{"formula": "Li2SnN2", "sg": "P-3m1", "case": "(10-11) surface, 5.1 Å film", "xc": "DFT (PBE)", "surface energy σ [J m-2]": 0.7}
{"formula": "GeSi3C3Sn", "sg": "P3m1", "case": "(11-20) surface, 6.8 Å film", "xc": "DFT (PBE)", "surface energy σ [J m-2]": 0.8}
{"formula": "K2PdO2", "sg": "Immm", "case": "(010) surface, 10.5 Å film", "xc": "DFT-LDA", "remark": "doubtful: it includes the strain energy of another functional's geometry", "surface energy σ [J m-2]": 0.6}
{"formula": "GeSiO4", "sg": "Cmmm", "case": "(010) surface, 9.2 Å film", "xc": "DFT (PBE)", "remark": "doubtful: it includes the strain energy of another functional's geometry", "surface energy σ [J m-2]": 1.0}
{"formula": "HfZrN2", "sg": "P4/mmm", "case": "(110) surface, 11.3 Å film", "xc": "DFT (PBEsol)", "surface energy σ [J m-2]": 1.6}
{"formula": "TaWGe2Si2", "sg": "C2/m", "case": "(100) surface, 4.1 Å film", "xc": "DFT (PBE)", "surface energy σ [J m-2]": 1.6}
{"formula": "intermetallic MnFe2(0001)", "sg": "P-3m1, #164", "case": "4.8 Å thick layer", "xc": "DFT (PBEsol)", "surface energy σ [J m-2]": 2.9}
{"formula": "CoNiSi4 (cobalt nickel silicide)", "sg": "P4/mmm, #123", "case": "(101)-oriented surface, 12.4 Å thick layer", "xc": "PET-OMAD-S (machine-learned potential)", "surface energy σ [J m-2]": 1.5}
{"formula": "TiIrO4 (titanium iridium oxide)", "sg": "Cmmm, #65", "case": "(100)-oriented surface, 9.6 Å thick layer", "xc": "DFT (PBEsol)", "surface energy σ [J m-2]": 1.5}
{"formula": "PtNiSi2 (platinum nickel silicide)", "sg": "P4mm, #99", "case": "(110)-oriented surface, 4.6 Å thick layer", "xc": "vdW-DF2", "remark": "doubtful: it includes the strain energy of another functional's geometry", "surface energy σ [J m-2]": 0.3}
{"formula": "Pd2PtCo3O6 (palladium platinum cobalt oxide)", "sg": "C2/m, #12", "case": "(100)-oriented surface, 9.8 Å thick layer", "xc": "r2SCAN meta-GGA", "remark": "doubtful: it includes the strain energy of another functional's geometry", "surface energy σ [J m-2]": 2.0}
{"formula": "InGaAlSb3 (indium gallium aluminum antimonide)", "sg": "Imm2, #44", "case": "(100)-oriented surface, 4.4 Å thick layer", "xc": "DFT (PBE)", "remark": "doubtful: it includes the strain energy of another functional's geometry", "surface energy σ [J m-2]": 0.3}
{"formula": "orthorhombic MgN2Si(010)", "case": "16.2 Å thick layer", "xc": "DFT (PBE)", "surface energy σ [J m-2]": 1.9}
{"formula": "W", "sg": "Im-3m", "case": "(110) surface, 8.9 Å film", "xc": "DFT (PBE)", "surface energy σ [J m-2]": 3.3, "experiment": "W (Im-3m): mean surface energy = 2.8 J/m² (crystal-vapor)"}
{"formula": "IrSi2", "sg": "Fm-3m", "case": "(111) surface, 13.1 Å film", "xc": "r2SCAN meta-GGA", "surface energy σ [J m-2]": 1.2}
{"formula": "rutile O2Ru(100)", "case": "6.7 Å thick layer", "xc": "MACE-MPA-0 (machine-learned potential)", "surface energy σ [J m-2]": 1.3}